First-principles data

Compound, Space group, System, Theory, Remark, Result
AlPtMo₆, P4̄m2, "neutral Mo on the Al site (Mo(Al)), simulation box of 32 atoms", DFT-PBEsol, -, density of states within about 0.4 eV of the Fermi level 0.749 states/eV per atom
ZnAg₄, C2/m, "In-on-Zn substitution (In(Zn)), sublattice concentration 1/7", vdW-DF, -, density of states within about 0.4 eV of the Fermi level 0.256 states/eV per atom
Ta3NbW8, P3m1, "neutral W vacancy (site 2 of 8), 36-atom cell", DFT-PBEsol, -, density of states within about 0.4 eV of the Fermi level 0.602 states/eV per atom
Pt7Ag5, Pmm2, "Au substituting for Pt (site 1 of 5), 1 in 21", DFT-r2SCAN, -, density of states within about 0.4 eV of the Fermi level 0.659 states/eV per atom
Al₁₂W, Im3̄, "Li-on-Al substitution (Li(Al)), sublattice concentration 1/48", HISS, -, density of states within about 0.4 eV of the Fermi level 0.283 states/eV per atom
La2Co4Ge3As, P4mm, -, DFT-PBEsol, -, density of states within about 0.4 eV of the Fermi level 0.791 states/eV per atom; spin polarisation near the Fermi level 15.10 %; largest spin moment on one atom 0.637 μB
Ag7Cu, P-1, -, GAM, "doubtful: the k-mesh, or the interpolation on it, may be too coarse", density of states within about 0.4 eV of the Fermi level 0.243 states/eV per atom
V₂BaP₂, I4/mmm, -, r2SCAN-L, -, density of states within about 0.4 eV of the Fermi level 0.693 states/eV per atom
Y₈Ca, I4/mmm, -, r2SCAN+D3(BJ), -, density of states within about 0.4 eV of the Fermi level 1.615 states/eV per atom
Cu₄AgDy, F4̄3m, -, PBEsol+U, "doubtful: the cells may be in different spin or electronic states, so their differences needn't come from the stated change", density of states within about 0.4 eV of the Fermi level 0.992 states/eV per atom; spin polarisation near the Fermi level -51.97 %; largest spin moment on one atom 4.436 μB
Cr23C6, Fm-3m, "S substituting for C, 1 in 6", HISS, -, density of states within about 0.4 eV of the Fermi level 0.448 states/eV per atom
InMnV₆, Pm3̄, "neutral vacancy on the In sublattice (v(In)), simulation box of 32 atoms", HSE12s, -, density of states within about 0.4 eV of the Fermi level 0.953 states/eV per atom
Sr5MgZn2, Fmmm, "La substituting for Sr (9-fold site), 1 in 20", HISS, -, density of states within about 0.4 eV of the Fermi level 0.921 states/eV per atom
tetragonal YC2, I4/mmm, "Br substituting for C, 1 in 16", optB88-vdW, -, density of states within about 0.4 eV of the Fermi level 0.264 states/eV per atom
SnInAl₂Cu₂Sc₂, Cmmm, -, OFR2, -, density of states within about 0.4 eV of the Fermi level 0.445 states/eV per atom
Sr2Ni2S5O, Amm2, -, DFT (LDA), -, density of states within about 0.4 eV of the Fermi level 0.533 states/eV per atom